DFT results

An H atom (neighbours Zn at 1.76 Å (which has 4 O); nearest O at 2.49 and 2.56 Å) with the most spin in its sphere at interstitial H (charge 0; as H on metal; nearest metals Zn at 1.8 Å, In at 2.7 Å, In at 3.0 Å, Zn at 3.4 Å and Zn at 3.5 Å) in low-density a-InGaZnO4 model with ρ = 5.24 g·cm⁻³ was studied in HSE06 on r2SCAN geometries (remark: a learned potential made the glass; this form is never the stable one in HSE06), where its net s spin on the atom (in its PAW sphere) equals 0.305 electrons.
An In atom (neighbours O at 2.04, 2.06, 2.12 and 2.21 Å; H at 1.89 Å; nearest metal Zn at 3.01 Å; 1.89 Å from the defect) at interstitial H (charge 0; as H on metal; nearest metals Zn at 1.7 Å, In at 1.9 Å, In at 3.4 Å, In at 3.5 Å and Zn at 3.6 Å) in amorphous In-Ga-Zn oxide (In:Ga:Zn = 3:1:1) was studied in r²SCAN (remark: a learned potential made the glass; the structure isn't a minimum in HSE06; this form is never the stable one in HSE06), where its net s spin on the atom (in its PAW sphere) equals -0.001 electrons, its net p spin on the atom (in its PAW sphere) equals 0.010 electrons and its net d spin on the atom (in its PAW sphere) equals 0.015 electrons.